Simulation summary

| Compound | Space group | Method | Remark | Result |
|---|---|---|---|---|
| orthorhombic ordered Mg0.4Cd0.4Hg0.2Te | No. 44 | DFT (LDA) | - | harmonic average of the effective mass of holes over crystal directions 0.197 mₑ |
| cubic Li3SeO4F | No. 215 | DFT (r2SCAN) | doubtful | harmonic average of the effective mass of holes over crystal directions 3.832 mₑ |
| cubic LiMgHgSb | No. 216 | DFT (r2SCAN) | - | harmonic average of the effective mass of holes over crystal directions 0.105 mₑ |
| orthorhombic K2PtS2 | No. 71 | mBJ | doubtful | harmonic average of the effective mass of holes over crystal directions 1.957 mₑ |
| CsIF | I4/mmm | SG4 | - | harmonic average of the effective mass of holes over crystal directions 1.586 mₑ; Hill shear modulus 6.27 GPa; VRH Young's modulus 16.58 GPa; single-crystal elastic constant C11 19.86 GPa; single-crystal elastic constant C12 6.99 GPa |
| tetragonal Sb3O4I | No. 123 | OFR2 | - | harmonic average of the effective mass of holes over crystal directions 1.366 mₑ |
| orthorhombic SrO3 | No. 41 | DFT-PBEsol | - | harmonic average of the effective mass of holes over crystal directions 2.023 mₑ; Hill shear modulus 18.20 GPa; VRH Young's modulus 49.87 GPa; Voigt-Reuss-Hill Poisson ratio ν_VRH 0.370; polycrystalline P-wave velocity 4.706 km/s |
| Al5As2Sb3 | I-4m2 | PBEsol+D3 | - | harmonic average of the effective mass of holes over crystal directions 0.189 mₑ |
| monoclinic ordered MgBr0.5I1.5 | No. 6 | r²SCAN+D3(BJ) | - | harmonic average of the effective mass of holes over crystal directions 0.716 mₑ |
| monoclinic ordered CuAl0.5Ga0.5Cl4 | No. 5 | optB88-vdW | doubtful: it relaxed to a cell whose proportions differ from the given one's by over 8% | harmonic average of the effective mass of holes over crystal directions 4.044 mₑ |
| tetragonal ordered AgCl0.75Br0.25 | No. 121 | GFN1-xTB (tight binding) | - | harmonic average of the effective mass of holes over crystal directions 1.483 mₑ; Hill shear modulus 5.42 GPa; VRH Young's modulus 15.55 GPa; single-crystal elastic constant C11 44.50 GPa; single-crystal elastic constant C12 38.04 GPa |
| rhombohedral Be3Cd2Zn2S7 | No. 160 | DFT-PBEsol | - | harmonic average of the effective mass of holes over crystal directions 0.708 mₑ; Hill shear modulus 33.41 GPa; VRH Young's modulus 87.43 GPa; single-crystal elastic constant C11 117.0 GPa; single-crystal elastic constant C12 48.42 GPa |